Computed values

formula	symmetry	system	functional	remark	result
β-silicon nitride	-	complex of a B dopant on a Si site and a Si antisite on the N site (B_Si–Si_N), N site in a shell of 3 Si, mean radius 1.73 Å, charge states 0 and -1 with net moments of 0 μB and 1 μB respectively	HSE06 hybrid DFT	the same atoms are lower as another defect; one charge is never the lowest (negative U); such values missed their lab check	Franck–Condon energy EFC in final charge state 0, from the ground-state geometry of initial charge state -1 1.10 eV; mean number of phonons emitted (Huang–Rhys factor) on relaxing in charge state 0 from the charge -1 geometry 20; effective mode energy in charge state 0, one-dimensional 0/-1 configuration coordinate 48 meV; Franck–Condon energy EFC in final charge state -1, from the ground-state geometry of initial charge state 0 1.45 eV; mean number of phonons emitted (Huang–Rhys factor) on relaxing in charge state -1 from the charge 0 geometry 38; effective mode energy in charge state -1, one-dimensional 0/-1 configuration coordinate 34 meV
c-indium(III) oxide	-	complex of an Al dopant on an In site and an Al dopant on an In site (Al_In–Al_In), charge +1, spin 1/2, on the In site with 6 O at a mean 2.18 Å and the In site with 6 O at a mean 2.19 Å, about C1 symmetry, nucleus: In with 6 O at 2.11 to 2.34 Å, 2.34 Å from the atom with the most spin	HSE06 hybrid DFT	the isotropic part lacks core polarization	smallest-magnitude principal value of the ¹¹⁵In hyperfine tensor -57.1 MHz; A(¹¹⁵In) principal value (second largest in magnitude) -57.4 MHz; ¹¹⁵In hyperfine A-tensor eigenvalue with the largest absolute value -58.8 MHz
bond-breaking step CH3OH* → CH2OH* + hydrogen adatom on molybdenum (110) with a preadsorbed CO density of 12.5 nm⁻²	-	surface cell area 1.12 nm²	harmonic transition-state theory on optB88-vdW//rev-vdW-DF2	the same calculation in rev-vdW-DF2 missed its lab check on clean surfaces' barriers	lg(k_fwd/s⁻¹) at 200 °C 0.2; lg(k_fwd/s⁻¹) at 300 °C 2.2; lg(k_fwd/s⁻¹) at 400 °C 3.7; log10 of the reverse rate constant in s⁻¹ at 300 °C, per site at unit coverages 7.9; decadic logarithm of the reactive sticking coefficient at 300 °C in the absence of blocking by the layer -12.1
orthorhombic AlCu3	Pmmn, No. 59	freestanding (100) thin film (t = 0.42 nm), setting with b longer than a, 2-atomic-layer film	RPBE on rescaled r2SCAN geometries	-	electronic density of states at the Fermi energy, N(EF) 0.462 states/(eV atom)
Si	P63/mmc	hexagonal-diamond structure, in shear on (0001) along [2-1-10], other stresses relaxed	r2SCAN meta-GGA	-	relative volume change at 21% shear strain -1.3 %; relative volume change at 24.5% shear strain -2.0 %; relative volume change at 28% shear strain -2.7 %; relative volume change at 31.5% shear strain -3.6 %
InGaZnO4 in a low-density amorphous state at 5.24 g/cm³	-	O atom (bonded to 1 In, 1 Ga and 1 Zn; 2.32 Å from the defect) at interstitial H (charge +1; as a hydroxyl; nearest metals Zn at 2.5 Å, Zn at 2.6 Å, Ga at 3.3 Å, Zn at 3.4 Å and In at 3.4 Å)	HSE06 on r2SCAN geometries	such values missed their lab check; a learned potential made the glass; includes a lasting rearrangement of the glass	¹⁷O quadrupole coupling constant (C_Q) 2.36 MHz
bare α-Al2O3(0001)	-	etch step COF2(g) → COF (on 1 Al and 1 O) + F (on 1 Al), with the surface's Al-Al, Al-O and Al-O parted (COF2 breaking its C-F bond), 1.37 nm² cell	transition-state theory on RPBE//r2SCAN+rVV10	not checked against measurements; a higher saddle may lie on the way; a lower path may exist	log10 of the forward rate per vacant site (s⁻¹) from the gas at a reactant partial pressure of 1 Torr and 250 °C -2.2; log10 of the forward rate per vacant site (s⁻¹) from the gas at a reactant partial pressure of 1 Torr and 600 °C -0.7; log10 of the forward rate constant (s⁻¹) at 25 °C, starting from the adsorbed reactant 2.4; log10 of the forward rate constant (s⁻¹) at 250 °C, starting from the adsorbed reactant 6.6; log10 of the forward rate constant (s⁻¹) at 600 °C, starting from the adsorbed reactant 8.9
zinc-blende aluminum arsenide	-	P interstitial defect (P_i), q = -1, n_def = 1 × 10²⁰ cm⁻³, no scattering by free carriers	PBEsol (partly with r2SCAN force constants) + T-matrix and Boltzmann transport	the same calculation in r2SCAN missed its lab check on dopants that give free carriers; the defect's scattering is probably a little low; from a small supercell, whose images affect the defect strongly	avg. phonon-defect relaxation rate 1/τ_def (f = 0.5 THz) 0.11 ns⁻¹; avg. phonon-defect relaxation rate 1/τ_def (f = 1 THz) 2.8 ns⁻¹; avg. phonon-defect relaxation rate 1/τ_def (f = 1.5 THz) 38 ns⁻¹; avg. phonon-defect relaxation rate 1/τ_def (f = 2 THz) 120 ns⁻¹; avg. phonon-defect relaxation rate 1/τ_def (f = 3 THz) 85 ns⁻¹; avg. phonon-defect relaxation rate 1/τ_def (f = 4 THz) 74 ns⁻¹
sphalerite-type ZnS(110) with one H2S per topmost Zn, of which one third are split into SH and H	-	etch step *Zn + *SH + HF(g) + H2O(g) → *Zn-F + H2O(g) + H2S(g) (HF turning SH into H2S, with H2O as the proton's relay), 1.22 nm² surface cell	RPBE//r2SCAN+rVV10	not checked against measurements; the product is barely a minimum; the reference surface relaxed to a lower form	final-state energy before desorption, relative to the separated reactants 0.72 eV
amorphous Ga-Zn-O with Ga:Zn = 5:1	-	O atom (bonded to 3 Ga; 3.63 Å from the defect) at interstitial H (charge +1; as a hydroxyl; nearest metals Ga at 2.3 Å, Ga at 2.4 Å, Ga at 2.7 Å, Ga at 2.9 Å and Ga at 3.0 Å)	r2SCAN meta-GGA	such values missed their lab check; a learned potential made the glass	¹⁷O quadrupole coupling constant (C_Q) 6.66 MHz; quadrupolar asymmetry parameter ηQ 0.44
gaseous VCl3(SMe)	-	name: trichloro(methanethiolato)vanadium	binary-encounter-Bethe (BEB) theory on G0W0 levels//ωB97X-D3(BJ)	not checked against measurements	total EI cross section (10 eV) 0.0189 Å²; total EI cross section (12 eV) 0.493 Å²; total EI cross section (15 eV) 3.10 Å²; total EI cross section (20 eV) 8.01 Å²; total EI cross section (30 eV) 14.5 Å²; total EI cross section (50 eV) 19.6 Å²
3C-silicon carbide	-	C monovacancy (V_C), spin-polarized, total moment 0 μB at charge state +2 and 1 μB at charge state +1	r2SCAN meta-GGA	this method missed its lab check	ε(+2/+1) − Ev 1.31 eV; Ec − ε(+2/+1) 0.41 eV
an SnS-type monolayer of Sn2SeTe (Sn and Se above, Sn and Te below)	-	in a form with the polar displacement along the diagonal, on its own relaxed lattice	r2SCAN+rVV10	not checked against measurements	total energy minus that of the polar form 20.23 meV per 4-atom cell
bare Cu(111)	-	surface Cu atom (bonded to 3 Cu, and to C of the adsorbate; 1.9 Å above the adsorbate-free surface's top heavy atom) beside the adsorbed product of the step AlMe* → Al* + Me* (earlier: AlMe3 monomer dissociates at its bond to Me, then the fragment gives Me to the face), coverage 1.14 per nm²	r2SCAN+rVV10	the product may have lower forms	shortest Cu-Cu bond distance 2.38 angstrom; maximum Cu–Cu bond length 2.41 angstrom; Cu(surface)-C(adsorbate) bond distance 1.91 angstrom
reaction HfHCp(NH)Cl* → HfCp(NH)Cl* + H* on Hf/N-terminated HfN(100)	-	-	rev-vdW-DF2	-	breaking Hf-H bond distance at the TS 3.56 angstrom; magnitude of the TS imaginary frequency with the slab atoms held fixed 177 cm^-1; Q_ads^TS (Bader, net) -1.12 e; ZPVE correction to the forward barrier height -0.08 eV
monoclinic gallium(III) oxide	-	Ag dopant on a Ga site (Ag_Ga), charge -1, spin 1/2, on the Ga site with 6 O at a mean 2.00 Å, about C1 symmetry, nucleus: O with 3 Ga at 1.85 to 2.07 Å and 1 Ag at 2.14 Å, 2.14 Å from the atom with the most spin	r2SCAN on HSE06 geometries	in a test radical the isotropic part was over 25% off the all-electron value	isotropic ¹⁷O hyperfine constant A_iso -59.1 MHz; ¹⁷O anisotropic hfi parameter (A∥ − a)/2 -22.8 MHz
the reaction Zr(C2H5)I3* + H* → ZrI3* + C2H6* on Al-terminated D023-ZrAl3(110)	-	-	harmonic transition-state theory on r2SCAN+rVV10//rev-vdW-DF2	the same calculation in rev-vdW-DF2 missed its lab check on barriers	log₁₀(k1/s⁻¹), forward step, per site with θ = 1 for each adsorbed reactant, T = 200 °C 5.1; log₁₀(k1/s⁻¹), forward step, per site with θ = 1 for each adsorbed reactant, T = 300 °C 6.6; log₁₀(k1/s⁻¹), forward step, per site with θ = 1 for each adsorbed reactant, T = 400 °C 7.6; log10 of the reverse rate constant in s⁻¹ at 300 °C, per site at unit coverages 6.0
the reaction CH3C(CH)O* → CH3CO* + CH* on Pt(111)	-	-	harmonic transition-state theory on RPBE//rev-vdW-DF2	-	lg(k_fwd/s⁻¹) at 200 °C 2.8; lg(k_fwd/s⁻¹) at 300 °C 4.5; lg(k_fwd/s⁻¹) at 400 °C 5.7; log10 of the reverse rate constant in s⁻¹ at 300 °C, per site at unit coverages -0.9
SiO2 on Si0.75Ge0.25(001) strained to Si	-	Si atom (bonded to 3 Si at 2.32 to 2.37 Å and 1 Ge at 2.41 Å; 3.9 Å from the defect's centre; 6.3 Å into the Si0.75Ge0.25 from the interface) at a Ge vacancy (charge -2; 6.3 Å into the Si0.75Ge0.25 from the interface) in a stack	PBEsol ΔSCF on HSE06 geometries	atoms' shifts narrowly missed their lab check; one small model of the interface; the alloy is an ordered stand-in; the frozen core made Si's shifts 12% too large in test molecules	Si 2p CLS vs. the mean BE in the defect-free Si0.75Ge0.25 interior -0.72 eV; initial-state part of ΔEB(Si 2p) w.r.t. the mean EB of interior sites in Si0.75Ge0.25 with the defect absent -0.71 eV; final-state shift ΔE_fin(Si 2p) relative to the defect-free Si0.75Ge0.25 interior mean -0.01 eV
N on Si's site near the interface of Si3N4 on Si(001)	-	4.3 Å into the Si from interface 1	HISS	one site in one model; shallow levels aren't counted	thermodynamically stable charge state with the Fermi level at the Si valence band maximum 1 e; stable defect charge at the n-type limit of the Si gap (EF = E_CBM) -1 e
monoclinic (P21/c) ZrO2 with Tb on 18.8% of the cation sites and compensating vacancies on 4.69% of the O sites	-	stress-free, one quasi-random Zr26Tb6O61 cell	r2SCAN+rVV10	not checked against measurements	shortest pseudocubic lattice parameter 5.211 angstrom; pseudocubic lattice parameter bpc, with apc ≤ bpc ≤ cpc 5.243 angstrom; pseudocubic long-axis length 5.347 angstrom
clean AlN(11-20)	-	reaction AlCl3(g) → AlCl2* + Cl* (dissociative adsorption; AlCl2 goes to the N atom and Cl to the Al atom) at two bonded surface atoms (bare Al and bare N), 1.07 nm² cell	transition-state theory on r2SCAN+rVV10	this method missed its lab check on barriers	log10 of the gas-surface reaction rate per available site (s⁻¹) at a reactant partial pressure of 1 Torr and 1350 °C 3.3; log10 of the gas-surface reaction rate per available site (s⁻¹) at a reactant partial pressure of 1 Torr and 1600 °C 3.0; log_10 k(1100 °C) for barrier crossing by the adsorbed reactant (k in s⁻¹) 2.0; log_10 k(1350 °C) for barrier crossing by the adsorbed reactant (k in s⁻¹) 3.7; log_10 k(1600 °C) for barrier crossing by the adsorbed reactant (k in s⁻¹) 4.9
Zr_Ru in the first atomic plane of stepped Ru(10-15)	-	-	RPBE on rescaled rev-vdW-DF2 geometries	the same calculation in rev-vdW-DF2 missed its lab check on pure metals	ΔE_sub (Zr from Zr(s), Ru to Ru(s)) -1.70 eV; ΔE_seg (this site minus the equivalent site at 3.9 Å depth) -1.10 eV
wurtzite gallium nitride	P6_3mc, No. 186	complex of a Mn dopant on a Ga site and a H interstitial defect (Mn_Ga–H_i), minimum-energy configuration at every charge state	HSE06 hybrid DFT	the pair may not be bound; not checked against measurements	ΔE^f (q = +2, EF = Ev, hydrostatic, ΔV/V0 = -1.5%) 138 meV; ΔE^f (q = +2, EF = Ev, hydrostatic, ΔV/V0 = +1.5%) -136 meV; formation energy at -2% (001) biaxial strain relative to the unstrained crystal, charge state +2, Fermi level at the valence band maximum 259 meV; formation energy at +2% (001) biaxial strain relative to the unstrained crystal, charge state +2, Fermi level at the valence band maximum 25 meV; E_form(ε = -1%) − E_form(ε = 0), uniaxial σ ∥ [100], q = +2, EF = EV, lowest-energy orientation 116 meV; E_form(ε = +1%) − E_form(ε = 0), uniaxial σ ∥ [100], q = +2, EF = EV, lowest-energy orientation 28 meV
surface reaction SiH4* → SiH3* + H* over Ir(111) in the presence of 1.9 adsorbed acac groups per nm²	-	1.61 nm² cell, acac: acetylacetonate	optB88-vdW//rev-vdW-DF2	the same calculation in rev-vdW-DF2 missed its lab check on clean surfaces' barriers; the path may rise further; any barrier to entering the layer is left out; only an estimate, as no saddle converged	saddle-point energy with respect to the gaseous reactant -0.11 eV
surface-hydroxylated m-ZrO2(001) (7.5 OH_br/nm²)	-	surface Zr atom (bonded to 6 O, and to Cl of the adsorbate; 1.1 Å below the adsorbate-free surface's top heavy atom) beside reacted SiMe3Cl (split into C3H9Si (on O) and Cl (on Zr)), coverage = 0.93/nm2	HSE06 ΔSCF on r2SCAN+rVV10 geometries	its lab check passed, but had no case like this; its calibration, in a metal, may not carry over; other products may be lower; less sure for a transition metal in a compound	Zr 3d5/2 BE (vs. E_vac of the adsorbate-free surface, one-point calibration to experiment) 186.54 eV
F-covered Pd(111) at a coverage of 7.6 F atoms/nm², starting from the clean surface	-	0.79 nm² surface cell	r2SCAN+rVV10	a rebuilt layer, which a real surface needn't reach; its electronic state is in doubt; r2SCAN+rVV10's magnetism here may be an artefact	Bader charge state (average net charge) of newly added F attached to 3 Pd -0.62 e; mean F-Pd bond length for added F bonded to 3 Pd 2.202 angstrom
monoclinic HfO2	P21/c	Al on Hf's site next to W on Hf's site, charge 0, spin 1/2, about C1 symmetry, nucleus: O with 1 W at 1.99 Å and 2 Hf at 2.09 to 2.15 Å, 1.99 Å from the atom with the most spin	DD-PBE0 on HSE06 geometries	-	isotropic ¹⁷O hyperfine constant A_iso -1.01 MHz; ¹⁷O anisotropic hfi parameter (A∥ − a)/2 -4.63 MHz; nuclear quadrupole coupling constant of ¹⁷O -2.93 MHz; integrated spin magnetization in the atom's Voronoi volume 0.032 electrons
Ge(111), with one Br on each top Ge atom	-	etch step (*Ge)2GeBr2 + HF(g) → (*Ge)GeBr2F + *GeH (HF breaking the Ge-Ge back bond; once the site has reacted with 1 Br2), 1.25 nm² cell	RPBE//r2SCAN+rVV10	not checked against measurements; an adsorbed atom starts beneath the surface; includes the strain of a crowded layer	lowest reaction energy found among the sites, separated reactants to product 0.17 eV
amorphous mixed oxide of indium, gallium and zinc in the atomic proportions 3:2:1	-	O atom (neighbours Ga at 1.85 Å (which has 3 O), In at 2.04 Å (6 O), In at 2.28 Å (6 O); 3.04 Å from the defect) at an O vacancy holding one H (charge 0; as H on metal; the missing O was bonded to 2 In, 1 Ga and 1 Zn; nearest metals Zn at 1.9 Å, Ga at 2.0 Å, In at 2.5 Å, In at 3.0 Å and In at 3.6 Å)	LAK on r2SCAN geometries	not checked against measurements; a learned potential made the glass; it may ionize in a larger cell; this form is never the stable one in HSE06	isotropic component of the ¹⁷O hyperfine tensor -70.6 MHz; principal ¹⁷O hyperfine coupling constant of smallest magnitude -62.1 MHz; ¹⁷O hyperfine principal value (intermediate in magnitude) -63.1 MHz; principal ¹⁷O HFCC (largest in magnitude) -86.5 MHz
Sn-doped GaN (P63mc, 2.78% of N sites substituted, 1.2×10²¹ cm⁻³)	-	neutral dopants in a periodic supercell, undoped r2SCAN lattice parameters, without SOC	LAK on r2SCAN geometries	not checked against measurements	computed lowest min.-spin in-gap IB mean energy, E − E_VBM 1.42 eV; computed lower band edge of the lowest impurity band in the minority-spin channel inside the gap, above the valence-band top 1.36 eV; computed top of the lowest minority-spin impurity-derived gap band above Ev 1.44 eV; filling fraction of the lowest-lying minority-spin impurity band within the gap 100 %; share on Sn of the lowest minority-spin impurity band in the gap 34 %; site-projected weight on the neighbors of Sn (lowest in-gap impurity band, minority spin) 23 %
monoclinic (P21/c) HfO2 with Al on 3.12% of cation sites and H on 1.56% of anion sites	-	zero stress, one Hf31AlO63H special quasirandom structure (SQS)	r2SCAN+rVV10	not checked against measurements	shortest pseudocubic lattice parameter 5.090 angstrom; pseudocubic lattice parameter bpc, with apc ≤ bpc ≤ cpc 5.164 angstrom; pseudocubic long-axis length 5.273 angstrom